First-principles data

Ca$_3$NP$_2$Y (space group Immm, no. 71) (uniaxial [001] strain of +0.75%) was studied in DFT (r2SCAN), where its largest N–ligand distance in the first coordination shell equals 2.567 Å and its average transverse strain equals -0.123 %. CN (space group Pnnm, no. 58) (pressurized to 8 GPa) was studied in hybrid DFT (HSE06), where its largest N–ligand distance in the first coordination shell equals 1.458 Å and its ΔV/V$_0$ equals -2.081 %. N$_3$NbVZr (space group Imm2, no. 44) (biaxially strained by -1.6% in the (001) plane) was studied in DFT-PBEsol, where its largest N–ligand distance in the first coordination shell equals 2.268 Å and its strain perpendicular to the (001) plane equals 1.577 %. Within DFT (r2SCAN), ordered W$_{0.25}$Mo$_{0.75}$N (space group C2/m, no. 12) (uniaxial [001] strain of +1%) is found to have a largest N–ligand distance in the first coordination shell of 2.234 Å and an average transverse strain of -0.229 %.